Crystal, Case, Method, Remark, Result
CH2NH dissociation into CH2 and NH on the Si-terminated (011) surface of MnP-type RhSi (lattice axes b < a < c), -, harmonic transition-state theory on RPBE//rev-vdW-DF2, -, "log10 of the forward rate constant in s⁻¹ (200 °C) -1.9; log10 of the forward rate constant in s⁻¹ (300 °C) 0.9; log10 of the forward rate constant in s⁻¹ (400 °C) 2.8; log10 of the backward rate constant in s⁻¹ (300 °C, per site at unit coverages) 5.9; log10 of the reaction probability per collision from the gas (300 °C) -10.7"
reaction of adsorbed cyclopentadienyl to give adsorbed CHCHCHCHCH on the (111) surface of nickel, -, harmonic transition-state theory on optB88-vdW//rev-vdW-DF2, the same calculation in rev-vdW-DF2 missed its lab check on barriers, log10 of the forward rate constant in s⁻¹ (200 °C) 2.9; log10 of the forward rate constant in s⁻¹ (300 °C) 4.6; log10 of the forward rate constant in s⁻¹ (400 °C) 5.8; log10 of the backward rate constant in s⁻¹ (300 °C) 9.5
Ir(CH3NC(CH3)NCH2)* → Ir* + CH3NC(CH3)NCH2* on Ir(111), -, harmonic transition-state theory on rev-vdW-DF2, this method missed its lab check on barriers, "log10 of the forward rate constant in s⁻¹ (200 °C) 2.7; log10 of the forward rate constant in s⁻¹ (300 °C) 4.2; log10 of the forward rate constant in s⁻¹ (400 °C) 5.4; log10 of the backward rate constant in s⁻¹ (300 °C, per site at unit coverages) 5.3"
CH3I* → CH3* + I* step on the Al-terminated γ-TiAl(110) slab, -, harmonic transition-state theory on optB88-vdW//rev-vdW-DF2, the same calculation in rev-vdW-DF2 missed its lab check on barriers, "log10 of the forward rate constant in s⁻¹ (200 °C) 6.6; log10 of the forward rate constant in s⁻¹ (300 °C) 7.6; log10 of the forward rate constant in s⁻¹ (400 °C) 8.3; log10 of the backward rate constant in s⁻¹ (300 °C, per site at unit coverages) -3.0; log10 of the reaction probability per collision from the gas (300 °C) -3.5"
"loss of one O atom from adsorbed HCOO to the Ru(10-15) surface, leaving HCO* and O*", -, harmonic transition-state theory on r2SCAN+rVV10//rev-vdW-DF2, the same calculation in rev-vdW-DF2 missed its lab check on barriers; a much lower path may exist, "log10 of the forward rate constant in s⁻¹ (200 °C) 0.6; log10 of the forward rate constant in s⁻¹ (300 °C) 2.6; log10 of the forward rate constant in s⁻¹ (400 °C) 4.1; log10 of the backward rate constant in s⁻¹ (300 °C, per site at unit coverages) -0.2"
"loss of one H atom from adsorbed NH2NH to the Mo(110) surface, leaving NHNH* and H*", -, harmonic transition-state theory on RPBE//rev-vdW-DF2, -, "log10 of the forward rate constant in s⁻¹ (200 °C) 3.8; log10 of the forward rate constant in s⁻¹ (300 °C) 5.5; log10 of the forward rate constant in s⁻¹ (400 °C) 6.7; log10 of the backward rate constant in s⁻¹ (300 °C, per site at unit coverages) -1.9"
reaction Ru(tmm)(CO)3* → Ru(CO)3* + tmm* on Ru/Si-terminated CsCl-type RuSi(110), tmm: trimethylenemethane, harmonic transition-state theory on RPBE//rev-vdW-DF2, "the saddle is mainly another motion than the bond's breaking; the reactant is unbound in this method, so this means little", log10 of the forward rate constant in s⁻¹ (200 °C) -10.7; log10 of the forward rate constant in s⁻¹ (300 °C) -6.7; log10 of the forward rate constant in s⁻¹ (400 °C) -4.0
reaction Co(tmeda)Cl2* + SiH3* → Co(tmeda)Cl* + SiH3Cl* on Co/Si-terminated CoSi(100), tmeda: tetramethylethylenediamine, harmonic transition-state theory on r2SCAN+rVV10//rev-vdW-DF2, "the same calculation in rev-vdW-DF2 missed its lab check on barriers; the energy of spin polarization is rev-vdW-DF2's; the barrier may be far too high, as the path may not begin at the reactant's lowest pose; the slab's lower magnetic state isn't used", "log10 of the forward rate constant in s⁻¹ (200 °C, per site at unit coverages) 4.2; log10 of the forward rate constant in s⁻¹ (300 °C, per site at unit coverages) 5.8; log10 of the forward rate constant in s⁻¹ (400 °C, per site at unit coverages) 6.9; log10 of the backward rate constant in s⁻¹ (300 °C, per site at unit coverages) 9.2"
the reaction SiH3SiH* → SiH3* + SiH* on Si-terminated tetragonal WSi2(112), -, harmonic transition-state theory on rev-vdW-DF2, this method missed its lab check on barriers, "log10 of the forward rate constant in s⁻¹ (200 °C) 6.2; log10 of the forward rate constant in s⁻¹ (300 °C) 7.4; log10 of the forward rate constant in s⁻¹ (400 °C) 8.1; log10 of the backward rate constant in s⁻¹ (300 °C, per site at unit coverages) 4.8"
decomposition of the SiN adsorbate to N and Si adatoms on aluminum-terminated Al3Ta(110), -, harmonic transition-state theory on RPBE//rev-vdW-DF2, -, log10 of the forward rate constant in s⁻¹ (200 °C) 4.0; log10 of the forward rate constant in s⁻¹ (300 °C) 5.5; log10 of the forward rate constant in s⁻¹ (400 °C) 6.6
the reaction NH* + O* → OH* + N* on Sc/Si-terminated ScSi(010) (axes c < a < b), -, harmonic transition-state theory on optB88-vdW//rev-vdW-DF2, the same calculation in rev-vdW-DF2 missed its lab check on barriers; the program warned about an electronic state; a lower minimum lies just before the saddle, "log10 of the forward rate constant in s⁻¹ (200 °C, per site at unit coverages) 11.0; log10 of the forward rate constant in s⁻¹ (300 °C, per site at unit coverages) 11.5; log10 of the forward rate constant in s⁻¹ (400 °C, per site at unit coverages) 11.8"
CH3C* → CH2C* + H* on Al/Rh-terminated RhAl(110), -, harmonic transition-state theory on r2SCAN+rVV10//rev-vdW-DF2, the same calculation in rev-vdW-DF2 missed its lab check on barriers, "log10 of the forward rate constant in s⁻¹ (200 °C) 6.3; log10 of the forward rate constant in s⁻¹ (300 °C) 7.3; log10 of the forward rate constant in s⁻¹ (400 °C) 7.9; log10 of the backward rate constant in s⁻¹ (300 °C, per site at unit coverages) 6.9"
the reaction SiBr3CH3* → SiBr2CH3* + Br* on Si-terminated tetragonal MoSi2(112), -, harmonic transition-state theory on optB88-vdW//rev-vdW-DF2, the same calculation in rev-vdW-DF2 missed its lab check on barriers, "log10 of the forward rate constant in s⁻¹ (200 °C) 6.7; log10 of the forward rate constant in s⁻¹ (300 °C) 7.8; log10 of the forward rate constant in s⁻¹ (400 °C) 8.5; log10 of the backward rate constant in s⁻¹ (300 °C, per site at unit coverages) -5.0; log10 of the reaction probability per collision from the gas (300 °C) -3.9"
"loss of one F atom from adsorbed SiHF to the Rh(211) surface, leaving SiH* and F*", -, harmonic transition-state theory on rev-vdW-DF2, this method missed its lab check on barriers, "log10 of the forward rate constant in s⁻¹ (200 °C) 0.7; log10 of the forward rate constant in s⁻¹ (300 °C) 2.8; log10 of the forward rate constant in s⁻¹ (400 °C) 4.3; log10 of the backward rate constant in s⁻¹ (300 °C, per site at unit coverages) 4.4"
reaction cyclo[C(CCH)CCHCHCH]* → cyclo[C(C)CCHCHCH]* + CH* on Al/Ni-terminated NiAl(110), -, harmonic transition-state theory on r2SCAN+rVV10//rev-vdW-DF2, the same calculation in rev-vdW-DF2 missed its lab check on barriers, "log10 of the forward rate constant in s⁻¹ (200 °C) -3.6; log10 of the forward rate constant in s⁻¹ (300 °C) -0.8; log10 of the forward rate constant in s⁻¹ (400 °C) 1.2; log10 of the backward rate constant in s⁻¹ (300 °C, per site at unit coverages) 4.7"
the reaction cyclo[CH2CH2CH2CH2CHCH]* → cyclo[CH2CH2CH2CHCHCH]* + H* on Al-terminated Al3Ti(110), -, harmonic transition-state theory on RPBE//rev-vdW-DF2, "the reactant is unbound in this method, so this means little", log10 of the forward rate constant in s⁻¹ (200 °C) -0.9; log10 of the forward rate constant in s⁻¹ (300 °C) 1.4; log10 of the forward rate constant in s⁻¹ (400 °C) 3.0